DFT results

At the PBEsol level, the (100) facet of umangite (Cu3Se2) (6.2 Å slab) shows a mean distance to the nearest neighbour of 2.322 Å, a distance between the film's outermost nuclei of 5.955 Å and a shortest distance between two atoms of 2.301 Å.